## 4H-carborundum, Ge on the C site, polytype: 4H, site: C (hexagonal), charge: +1, unpaired electrons: 1
r2SCAN + T-matrix results
remark: not checked against measurements; the defect's scattering is probably a little low; a charged defect's resonance can depend on the cell's size; leaves out scattering by the defect's spin or reorientation; rough, as its electronic state depends on the k-points
lowest resonance frequency of phonon scattering from scattering phase shifts, sharp and broad resonances alike: 4.9 THz